Formula	Functional	Remark	Substitution energy (Hf taken from solid Hf, Mo returned to solid Mo) [eV]
single hafnium atom substituted into the molybdenum lattice 4.4 Å beneath the (110) face	BEEF-vdW on rescaled rev-vdW-DF2 geometries	the same calculation in rev-vdW-DF2 missed its lab check on pure metals	-0.47